Computed values

Al3B4N7 (R3m), -0.5% uniaxial strain along [11-20]
functional: PBEsol
atomic volume: 7.8 Å^3/atom

GaFeU (#189)
functional: MACE-MPA-0 (machine-learned potential)
atomic volume: 16.4 Å^3/atom